Simulation summary

[r2SCAN+DMFT on the frontier bands at 600 K, paramagnetic] orthorhombic Ti2CaO4 (Cmcm, no. 63), bands: r2scan, kelvin: 600: PM-phase gap of the frontier-band model within DMFT = 1.9 eV, frontier-band DMFT long-time local moment = 1 μ_B
[PBEsol+DMFT on the frontier bands at 600 K, paramagnetic] rhombohedral VI3, kelvin: 600: PM-phase gap of the frontier-band model within DMFT = 1.1 eV, frontier-band DMFT long-time local moment = 2 μ_B, instantaneous on-site magnetic moment along a single axis from dynamical mean-field theory applied to the frontier bands = 2 μ_B [experimental value: VI3 (phase not stated): band gap = 0.7 eV]